Simulation summary

Q: What does Meep, on r²SCAN with the gap of HSE06 give for Li<sub>2</sub>CuIn<sub>2</sub>AlTe<sub>6</sub> (I-42d)?
A: The 248 nm extinction ratio as a wire-grid polarizer is 52.9 dB and the wire-grid transmittance T at λ = 248 nm is 41 %.